First-principles data

With a learned potential, which relaxed it where DFT didn't, we obtain for Lu1 Rh4 Y5 (P4/mmm) a relaxed volume (MLIP only) of 22.02 Å³ per atom, an energy of formation from structural optimisation using only a machine-learning force field of -0.679 eV atom⁻¹ and a distance to the convex hull for the structure optimised solely with a machine-learnt potential of 103 meV per atom.
Calculations on La4Ir3C3 (Immm) with a learned potential, which relaxed it where DFT didn't yield a relaxed volume (MLIP only) of 21.71 Å³ per atom, an energy of formation from structural optimisation using only a machine-learning force field of -0.394 eV atom⁻¹ and a distance to the convex hull for the structure optimised solely with a machine-learnt potential of 104 meV per atom.